Calculated properties

The (210) surface of SbBr4 [P-43m] was studied in r2SCAN+rVV10 (remark: perhaps lowered by a distortion), where its surface energy equals 0.04 J/m2.
Ac4Cd5In3 [P3m1, trigonal] was studied in r2SCAN+rVV10, where its crystallographic density D_x equals 8.33 g/cm3, its cohesive energy equals 3.00 eV/atom and its N(E_F) equals 0.647 per eV per atom.
ZrNb2WO4(AsO4)4 [P4, tetragonal] was studied in r2SCAN+rVV10, without spin-orbit coupling, averaged at 300 K, over all directions, where its average effective mass of holes equals 0.62 m_e.
monoclinic WO3 [P2_1/c, monoclinic] was studied in r2SCAN+U, where its crystallographic density D_x equals 7.21 g/cm3 and its ΔE vs. competing phases equals -57 meV atom⁻¹. In the lab, it shows a density of 7.16 g/cm³.
LaIr4Ge3P9 [R3, rhombohedral] was studied in HSE, where its computed VBM–CBM gap equals 0.46 eV.
Within r2SCAN+rVV10, CaGe5(P2Se6)3 [Pc, monoclinic] is found to have an atomic volume of 25.0 Å3/atom.
Within r²SCAN, Ag2ZnGeTe4 [I-4, tetragonal] is found to have a shear modulus of elasticity of 17 GPa and a modulus of elasticity of 45 GPa.
Within r²SCAN, monoclinic LiVO3 is found to have a heat of formation of -2.53 eV/atom.
Within r²SCAN, FeTe [Cmme] is found to have a crystallographic density D_x of 5.70 g/cm3, a ΔE vs. competing phases of -86 meV atom⁻¹ and a cohesive energy of 3.60 eV/atom. Experiment gives FeTe (P4/nmm) a cohesive energy of 650 kJ/mol (heats of formation). Experiment gives FeTe (tetragonal, P4/nmm) a density of 6.8 g/cm³ (298 K).
Zn3MoN4 [Pmn2_1, orthorhombic] was studied in a fit to the RPA's screening (on r2SCAN's bands), where its inverse screening length equals 1.39 Å⁻¹.
TaNb3O6 [R-3, rhombohedral] (temperature: 300, grain: 50, mass of: Nb, mass: 181.0) was studied in Boltzmann equation in r2SCAN, with Nb's mass set to 181, where its orientationally averaged lattice thermal conductivity κ_lat with boundary scattering in 50 nm grains and the mass of one element changed (r²SCAN-BTE, T = 300 K) equals 4.52 W/m-K.
MgSb2O [Pmna, orthorhombic] was studied in r²SCAN, where its heat of formation equals -1.33 eV/atom.
Within optB86b-vdW, Zr2MoTe2 [I4/mmm, tetragonal] is found to have an atomic volume of 23.4 Å3/atom.
Within r²SCAN, Hf7Ge2N10 [P-3m1, trigonal] is found to have an atomic volume of 11.8 Å3/atom.
Within Boltzmann equation in r2SCAN, LuAuO2 [R-3m, rhombohedral] (temperature: 300) is found to have a r2SCAN BTE lattice thermal conductivity at room temperature, averaged over x, y and z of 7.10 W/m-K, a minimum over directions of the r2SCAN lattice thermal conductivity (LTC) at room temperature of 5.50 W/m-K, a κ_L anisotropy (max/min) at room temperature from the r²SCAN phonon BTE of 1.42, a mean relative spectral width of the phonon modes at room temperature from Boltzmann transport theory at the r²SCAN level of 4.01 % and a coherence fraction κ_C/(κ_P + κ_C) at room temperature from r2SCAN BTE calculations of 1.71 %.
Within PBE0, RbTlEr4Ta2W4O24 [P2, monoclinic] is found to have a heat of formation of -2.79 eV/atom.